Task: estimate the HISS result for oxygen vacancy near the a-ZrO₂/a-Al₂O₃ interface (distance to interface 2 = 5.2 Å, in a-Al₂O₃, Al coordination number 3) (remark: one site in one model; a metastable level in HSE06; the same calculation in HSE06 missed its lab check).
Answer: (+1/0) charge transition level above the VBM of amorphous ZrO₂ 4.23 eV